{"formula": "tetragonal Na2HCl", "sg": "#127", "xc": "PBE", "D_calc [g/cc]": 1.808, "average nearest-neighbor distance [angstrom]": 2.504, "lattice parameter along the a axis [angstrom]": 6.724, "c [angstrom]": 3.349, "avg. NN distance at the Na site (2 neighbors) [angstrom]": 2.338}